Computed values

When tetragonal YCrIn5 (P4/mmm) is calculated with r2SCAN meta-GGA, the μ_Y is -0.06 μB and the μ_Cr is 3.54 μB. We ran r2SCAN+U on trigonal K3FeOs2O9 (P-3m1) and found that its principal EFG component V_zz at the Fe site is -0.08 ×10²¹ V/m² and its η of the EFG at Fe is 0.00. We ran r2SCAN+rVV10 on tetragonal LiInBr4 (P-42c) and found that its hole effective mass in the ab plane is 3.1 m_e and its hole effective mass along the c axis is 3.1 m_e. We ran r2SCAN meta-GGA on rhombohedral CoNi2CuAl4 (R-3m) and found that its number of electrons in occupied 3d states per Co atom is 8.0, its centroid of the occupied Co 3d PDOS (E_F = 0) is -2.25 eV, its number of electrons in occupied 3d states per Ni atom is 9.0, its centroid of the occupied Ni 3d PDOS (E_F = 0) is -2.53 eV, its number of electrons in occupied 3d states per Cu atom is 9.7 and its centroid of the occupied Cu 3d PDOS (E_F = 0) is -4.31 eV. When monoclinic Ni2GeF8 (C2/m) is calculated with r2SCAN+U shifted to the HSE06 gap, the refractive index in the long-wavelength limit is 1.53, the high-frequency dielectric constant ε_∞ is 2.33, the refractive index at a wavelength of 589 nm is 1.54, the long-wavelength birefringence is 0.016, the birefringence at 589 nm is 0.016 and the Abbe coefficient is 70. When tetragonal ScMg2ZrAg2Au2 (P-4m2) is calculated with r2SCAN meta-GGA, the principal EFG component V_zz at the Sc site is 0.19 ×10²¹ V/m², the η of the EFG at Sc is 0.00, the magnitude of the Sc quadrupole coupling constant is 1.01 MHz, the highest zero-field quadrupole resonance frequency of the Sc nuclei is 0.216 MHz, the principal EFG component V_zz at the Zr site is -0.86 ×10²¹ V/m² and the η of the EFG at Zr is 0.00. When rhombohedral Rb4Y3UTe8 (R-3m) is calculated with r2SCAN+rVV10, the effective mass of conduction electrons within the a–b plane is 0.44 m_e and the electron effective mass along the c axis is 0.74 m_e. We ran r2SCAN meta-GGA on Ni14IrZn (Amm2) and found that its heat of formation is 0.00 eV/atom. When monoclinic Ag2SnTe3 (Cc) is calculated with r2SCAN+rVV10, the shortest Ag–Te bond length is 2.74 Å and the shortest Sn–Te bond length is 2.74 Å. We ran r2SCAN meta-GGA on orthorhombic Ca2ZnSb2 (Cmc2_1) and found that its r2SCAN band gap before spin-orbit correction is 0.49 eV. We ran r2SCAN+rVV10 on monoclinic Cs2Y2NpSe6 (C2/m) and found that its heat of formation is -1.94 eV/atom. We ran r2SCAN+rVV10 on rhombohedral SrCaPdZn (R3m) and found that its number of electrons in occupied 4d states per Pd atom is 9.7, its centroid of the occupied Pd 4d PDOS (E_F = 0) is -3.18 eV, its number of electrons in occupied 3d states per Zn atom is 10 and its centroid of the occupied Zn 3d PDOS (E_F = 0) is -7.49 eV. When tetragonal Ba2CeUO6 (I4/m) is calculated with r2SCAN+U, the heat of formation is -3.54 eV/atom. When orthorhombic Y5AlSi5 (Cmcm) is calculated with r2SCAN meta-GGA, the orbital-resolved DOS at E_F for Y 4d (eV⁻¹ per Y atom) is 0.73, the orbital-resolved DOS at E_F for Al 3p (eV⁻¹ per Al atom) is 0.12 and the orbital-resolved DOS at E_F for Si 3p (eV⁻¹ per Si atom) is 0.20. We ran HSE06 hybrid DFT on triclinic MnV5(PO4)6 (P1) and found that its maximum absolute local magnetic moment on Mn (atomic-sphere integration) is 4.10 μB and its maximum absolute local magnetic moment on V (atomic-sphere integration) is 1.75 μB. We ran r2SCAN+rVV10 on monoclinic Rb2IrCl4F2 (C2/m) and found that its average Rb Bader charge is 0.88 e, its average Ir Bader charge is 1.57 e, its average Cl Bader charge is -0.51 e and its average F Bader charge is -0.64 e. We ran r2SCAN meta-GGA on orthorhombic Ti13Nb3 (Amm2) and found that its spontaneous magnetization is 0.047 T and its electron spin polarisation at ε_F is 7 %. We ran r2SCAN+rVV10 on tetragonal Ba2MnS4 (I4/mmm) and found that its reflectance at 450 nm is 35 %, its reflectance at 550 nm is 27 %, its reflectance at 633 nm is 25 % and its reflectance at 650 nm is 25 %. When Hf2TlC (P63/mmc) is calculated with r2SCAN meta-GGA, the real part ε_1 of the complex permittivity for 633 nm light is 5.1 and the imaginary part of the relative permittivity at 633 nm is 19. When Sr2MnPt4Sn3 (P-4m2) is calculated with r2SCAN meta-GGA, the DOS at E_F is 0.43 per eV per atom. When orthorhombic Sr5(BO3)3Br (C222_1) is calculated with r2SCAN meta-GGA, the elastic stiffness C44 is 27.9 GPa, the elastic stiffness C55 is 11.4 GPa and the elastic stiffness C66 is 29.5 GPa. When monoclinic Rb2BiNpS4 (P2/m) is calculated with r2SCAN+rVV10, the m_e* is 0.53 m_e. When Rb3PtH5 (P4/mbm) is calculated with HSE06 hybrid DFT, the theoretical minimum direct energy gap is 4.20 eV, the theoretical band-gap energy (incl. SOC) is 3.66 eV and the theoretical minimum direct band gap with spin-orbit coupling is 4.17 eV. We ran r2SCAN meta-GGA on hexagonal Sc3PdAl3Si2 (P-62m) and found that its modulus of rigidity is 77.4 GPa, its Young's modulus E is 190 GPa, its lateral contraction ratio ν is 0.22, its ρ_calc is 4.09 g/cm^3, its hydrostatic bulk modulus is 115 GPa and its universal anisotropy is 0.23.